Within r2SCAN, MgCd₂SeTe₂ in Cm is found to have an average electron effective mass of 0.14 mₑ.

In₂SnS in R3̄m was studied in LDA, where its frequency of the lowest Γ-point optical mode (negative values denote imaginary frequencies) equals 76.02 cm⁻¹.

RuPdO₄ in Cmmm was studied in HSE06, where its volume per atom equals 10.4 Å3/atom.

Within optB88-vdW, Ti₃Cu in I4/mmm is found to have a density of states within about 0.2 eV of the Fermi energy of 1.447 states/eV per atom and an average Fermi velocity of 1.855 10⁵ m/s.

Within PBEsol+SOC, SrCaMn₄P₄ in Cmmm is found to have a density of states within about 0.4 eV of the Fermi energy of 0.758 states/eV per atom, a highest spin moment of any atom of 1.239 Bohr magnetons, a maximum absolute site-resolved orbital moment m_orb of 0.015 Bohr magnetons and an enthalpy of mixing ΔH_mix from the I4/mmm end members CaMn₂P₂ and SrMn₂P₂ of 19.19 meV per atom.

Within PET-MAD-S 1.6 (machine-learned potential), Ta₃MoW₄ in Cmmm is found to have a bulk modulus B of 192 GPa.

Within MS0, cubic Laves phase MgZn₂ is found to have a density of states within about 0.2 eV of the Fermi energy of 0.221 states/eV per atom.

ZrAl2 in P6/mmm was studied in LDA (remark: without LO-TO splitting), where its highest phonon wavenumber at q = 0 (without LO–TO splitting) equals 415 cm⁻¹.